DFT results

- otherwise H-covered Ge(001)-2×1, reaction SiH3* + H* → SiH2* + H2(g) (elimination from an adsorbed fragment; the group's H leaves with the other site's H) at neighbouring atoms of two dimers in one row (Ge-SiH3 and Ge-H), 2.56 nm² cell: HSE06-D3(BJ)//r²SCAN+rVV10 with a ωB97M-V cluster correction (remark: not checked against measurements; may be too high, as the path was followed without spin) activation energy 2.59 eV